{"formula": "C4H16Fe3N4Se4", "sg": "C2/c", "xc": "r2SCAN+rVV10", "density-of-states mass of conduction electrons [m_e]": 7.5, "NC (300 K) [per cm³]": 5.2e+20, "ΔE to next CB (same spin) [eV]": 0.00, "density-of-states mass md* for holes [m_e]": 20, "NV (300 K) [per cm³]": 2.2e+21, "splitting between the top valence band and the next same-spin band [eV]": 0.00}
{"formula": "CsSrAsCl6", "sg": "P312", "xc": "r2SCAN+rVV10", "density-of-states mass of conduction electrons [m_e]": 2.7, "NC (300 K) [per cm³]": 1.1e+20, "gap to the next-higher conduction band [eV]": 0.19, "hole effective mass mh* [m_e]": 15, "density-of-states mass md* for holes [m_e]": 14, "NV (300 K) [per cm³]": 1.3e+21}
{"formula": "NaYSn2Br8", "sg": "P2/m", "xc": "r2SCAN+rVV10", "density-of-states mass of conduction electrons [m_e]": 1.7, "NC (300 K) [per cm³]": 5.5e+19, "gap to the next-higher conduction band [eV]": 0.06, "hole effective mass mh* [m_e]": 1.2, "density-of-states mass md* for holes [m_e]": 2.5, "NV (300 K) [per cm³]": 1e+20}
{"formula": "RbPb2PuBr8", "sg": "P2/m", "xc": "r2SCAN+rVV10", "density-of-states mass of conduction electrons [m_e]": 7.6, "NC (300 K) [per cm³]": 5.2e+20, "ΔE to next CB (same spin) [eV]": 0.00, "opposite-spin CB edge relative to the overall CB minimum [eV]": 1.22, "density-of-states mass md* for holes [m_e]": 13, "NV (300 K) [per cm³]": 1.1e+21}